First-principles data

* a (11-23) grain boundary in Ru, second form: r2SCAN meta-GGA GB energy 2.07 J m⁻², excess volume ΔV/A 0.334 angstrom, grain boundary specific resistivity 0.7162 fΩ m²
* second configuration of the Σ3(111) grain boundary in molybdenum: PET-MAD (a learned potential, grain ang: 20, relaxed ang: 14) GB energy 2.13 J m⁻², excess volume ΔV/A 0.210 angstrom